Simulation summary

Crystal  Case  Theory  Remark  Result
H-passivated Si(110) surface with one H per top-layer Si  ordered monolayer of the alkene C8H8 (Si-H* + R-CH=CH2 → Si-CH2CH2R*, R = phenyl), molecular coverage 3.19 nm⁻², 2 per periodic cell  BEEF-vdW on rev-vdW-DF2 geometries  not checked against measurements  ΔE_rxn per molecule (vs uncoated surface + gas, negative if favourable) -1.31 eV
pristine iridium (111) substrate  surface Ir atom (bonded to 9 Ir, and to C of the adsorbate; level with the adsorbate-free surface's top heavy atom) beside intact adsorbed (1,3-cyclohexadiene)(methylcyclopentadienyl)iridium, adsorption density 0.98 nm⁻²  PBEsol ΔSCF on r2SCAN+rVV10 geometries  its lab check passed, but had no case like this; partly dissociated, with a bond stretched by over 18%  EB(Ir 4f7/2) (EF = 0, calibrated to one experimental line) 60.52 eV; ΔBE(Ir 4f7/2) vs. the substrate peak -0.29 eV
hydroxylated m-HfO2(-111) surface bearing 2.3 terminal and 2.3 bridging OH plus 2.3 H2O per nm²  reaction O-H* + SiH2(NEt2)2 → O-SiH2(NEt2)* + HNEt2 (first ligand exchange), periodic surface cell, 1.31 nm²  RPBE//r2SCAN+rVV10  r2SCAN+rVV10 missed its lab check on barriers; a lower path may exist; other bonds change too  activation energy from the adsorbed state 1.52 eV; energy of the transition state above the separated reactants 2.09 eV; reverse activation barrier, largest minimum-to-saddle rise 1.65 eV; overall kinetic barrier for reaction and desorption (largest cumulative climb between any state and a later one) 2.09 eV
reaction Al(N(CH3)2)3* → Al(N(CH3)2)2* + N(CH3)2* on Al/Ni-terminated NiAl(110) precovered with 2.4 dmap per nm²  1.64 nm² cell, dmap: 1-dimethylamino-2-propoxide  r2SCAN+rVV10//rev-vdW-DF2  the same calculation in rev-vdW-DF2 missed its lab check on clean surfaces' barriers; the surface itself rearranges; the layer rearranges into a higher form than its reference, and a lower one may exist; the layer has a lower arrangement that the search missed  Ea from the adsorbed reactant 0.84 eV
gaseous MoOI2  name: diiodooxomolybdenum  G0W0@ωB97X-D3(BJ)//ωB97X-D3(BJ)  not checked against measurements  vertical ionization energy from occupied level 13 (counted from the HOMO, degenerate levels as one) 21.1 eV; vertical ionization energy from occupied level 14 (counted from the HOMO, degenerate levels as one) 28.9 eV
amorphous In-Zn oxide (In:Zn = 1:3)  O atom (bonded to 2 In and 1 Zn; 3.91 Å from the defect) at interstitial H (charge -1; as a hydroxyl; nearest metals Zn at 2.5 Å, In at 2.5 Å, Zn at 2.6 Å, In at 2.7 Å and Zn at 2.7 Å)  LAK on r2SCAN geometries  such values missed their lab check; a learned potential made the glass; it may ionize in a larger cell; metals trap two of the electrons, and in HSE06 such forms are almost never as stable as charge +1  ¹⁷O quadrupolar coupling constant C_Q 4.61 MHz
β-gallium oxide  substitutional N on the O site complexed with substitutional Zr on the Ga site, charge 0, on the O site with 4 Ga at 1.87 to 2.07 Å and the Ga site with 6 O at 1.94 to 2.07 Å, atom: N with 3 Ga at 1.86 to 2.00 Å and 1 Zr at 2.11 Å, part of the defect  r2SCAN ΔSCF  such values missed their lab check  N 1s core-level binding energy shift relative to substitutional N on the O site in charge state -1 0.39 eV; initial-state N 1s binding-energy shift with respect to the N_O defect with charge -1 0.40 eV; final-state relaxation contribution to the N 1s BE shift (reference: N on the O sublattice at charge -1) -0.01 eV
GaMe3 adsorbed on Pt(111), with a quarter layer of O in fcc hollows (2×2)  associative (non-dissociative) adsorption at 0.94 nm⁻²  vdW-DF2  at best metastable, as a reacted form is lower in r2SCAN+rVV10  length of the shortest adsorbate-to-surface Ga-O bond 2.28 Å